Computed values

## RbMg4Sb3 (P4/mmm)
HSE06 results
calculated smallest direct gap: 1.571 eV
hole mass (harmonic mean over directions): 0.537 m_e

## boron monoselenide (BSe) (R-3m)
r2SCAN+D3(BJ) results
calculated band gap: 2.07 eV

## Sn5Ge4Si (Imm2), +1.5% shear strain between [001] and [100]
PBEsol results
lowest optical phonon at the zone centre (negative if imaginary): 33.99 cm⁻¹

## HgSn4Se5 (I4/m)
PBEsol results
calculated band gap: 0.00 eV

## AuZn5 (P-62m), -1.5% biaxial strain in the (0001) plane
r2SCAN results
lowest optical phonon at the zone centre (negative if imaginary): 79.39 cm⁻¹

## CdAlSbSe (R3m)
r2SCAN results
remark: doubtful
static permittivity: 11.0

## HfPbSi2CGe3 (Cm)
r2SCAN+SOC results
volume: 20.8 Å³/atom

## lithium indium oxide (LiInO2) (R-3m)
r2SCAN results
calculated smallest direct gap: 3.208 eV

## V3Te2 (I4/mmm)
LDA results
energy of formation: -0.22 eV/atom

## MgCd2WN4 (I-42m), on the lattice of MgZn2WN4
HSE06+BSE results
binding energy of the lowest direct exciton: 0.339 eV
energy of the lowest bright exciton: 3.553 eV
refractive index at 589 nm with excitons: 2.608

## Sr2AuSb (Amm2)
PBEsol results
volume: 30.8 Å³/atom

## MoCuAl4 (R-3m)
PET-MAD-S 1.6 (machine-learned potential) results
energy of formation: 0.07 eV/atom

## MgLa2Al (Fm-3m)
PET-OMAD-S (machine-learned potential) results
lowest optical phonon at the zone centre (negative if imaginary): 105.5 cm⁻¹

## Ca4Mg2Sb3As (Cm)
r2SCAN results
mean distance from the Ca site to its first shell of neighbours: 3.264 Å

## BeCd2ZnS4 (R3m), -2.4% uniaxial strain along [11-20]
r2SCAN results
calculated band gap: 1.91 eV

## Ti2Ge (I4/mmm)
HSE06 results
remark: doubtful: it includes the strain energy of another functional's geometry
energy of formation: -0.53 eV/atom